When W2MoO2Br11 (P1) is calculated with r2SCAN+rVV10, the computed E_gap is 0.6 eV. We ran HSE06 on TlMoCl4 (C2/m) and found that its computed E_gap is 3.4 eV. When NaGdTiGeO6 (Pc) is calculated with r2SCANh, the computed E_gap is 4.4 eV. We ran HSE06 on AgScSe2 (P63mc) and found that its computed E_gap is 1.8 eV.